ZrB2 (P6/mmm, #191), vacancy-assisted copper migration, substituting for Zr, as a complex with a vacant Zr site by optB86b-vdW on r2SCAN geometries (remark: the same calculation in r2SCAN missed its lab check; may not be converged with the cell's size; an upper bound) => extrinsic diffusion activation energy (fixed vacancy concentration) 4.22 eV
TiN (Fm-3m, #225), vacancy-assisted lithium migration, substituting for Ti, as a complex with a vacant Ti site by r2SCAN (remark: this method missed its lab check) => extrinsic diffusion activation energy (fixed vacancy concentration) 3.38 eV
Mo2N (I41/amd, #141), vacancy-assisted gold migration, substituting for Mo, as a complex with a vacant Mo site by RPBE on r2SCAN geometries (remark: the same calculation in r2SCAN missed its lab check; the host's order may not be its lowest; the perfect host can distort, which makes this less sure; the ideal crystal is unstable in this method; may not be converged with the cell's size) => extrinsic diffusion activation energy (fixed vacancy concentration) 2.34 eV
NbB2 (P6/mmm, #191), vacancy-assisted copper migration, substituting for Nb, as a complex with a vacant Nb site by r2SCAN (remark: this method missed its lab check; the ideal crystal is unstable in this method) => extrinsic diffusion activation energy (fixed vacancy concentration) 4.98 eV
RuAl (Pm-3m, #221), vacancy-assisted silicon migration, substituting for Al, as a complex with a vacant Al site by RPBE on r2SCAN geometries (remark: the same calculation in r2SCAN missed its lab check; a structure wasn't relaxed in its final electronic state; an upper bound; the vacancy wasn't relaxed in its final electronic state) => extrinsic diffusion activation energy (fixed vacancy concentration) 2.83 eV
Ti5Si3 (P63/mcm, #193), vacancy-assisted tin migration, substituting for Ti, as a complex with a vacant Ti site by r2SCAN (remark: this method missed its lab check; an upper bound) => extrinsic diffusion activation energy (fixed vacancy concentration) 2.27 eV
WSi2 (I4/mmm, #139), vacancy-assisted nickel migration, substituting for Si, as a complex with a vacant Si site by optB86b-vdW on r2SCAN geometries (remark: the same calculation in r2SCAN missed its lab check; may not be converged with the cell's size; a lower, disordered structure isn't counted) => extrinsic diffusion activation energy (fixed vacancy concentration) 0.90 eV
CoSi2 (Fm-3m, #225), vacancy-assisted aluminum migration, substituting for Si, as a complex with a vacant Si site by optB86b-vdW on r2SCAN geometries (remark: the same calculation in r2SCAN missed its lab check; a structure wasn't relaxed in its final electronic state; a saddle isn't fully relaxed; an upper bound) => extrinsic diffusion activation energy (fixed vacancy concentration) 1.61 eV
TaC (Fm-3m, #225), vacancy-assisted germanium migration, substituting for C, as a complex with a vacant C site by RPBE on r2SCAN geometries (remark: the same calculation in r2SCAN missed its lab check) => extrinsic diffusion activation energy (fixed vacancy concentration) 3.47 eV
Ta2C (P-3m1, #164), vacancy-assisted aluminum migration, substituting for Ta, as a complex with a vacant Ta site by PBEsol on r2SCAN geometries (remark: the same calculation in r2SCAN missed its lab check) => extrinsic diffusion activation energy (fixed vacancy concentration) 2.84 eV
NiAl (Pm-3m, #221), vacancy-assisted iron migration, substituting for Ni, as a complex with a vacant Ni site by optB86b-vdW on r2SCAN geometries (remark: the same calculation in r2SCAN missed its lab check; an upper bound) => extrinsic diffusion activation energy (fixed vacancy concentration) 2.80 eV
CuAl2 (I4/mcm, #140), vacancy-assisted lithium migration, substituting for Al, as a complex with a vacant Al site by optB86b-vdW on r2SCAN geometries (remark: the same calculation in r2SCAN missed its lab check; an upper bound) => extrinsic diffusion activation energy (fixed vacancy concentration) 0.44 eV